WP4 (tungsten phosphide) [C2/c] by PBEsol -> average distance from the W site to its 6 nearest neighbors 2.419 Å
WPtS3Se [Cm] by r2SCAN+rVV10 -> average distance from the W site to its 6 nearest neighbors 2.460 Å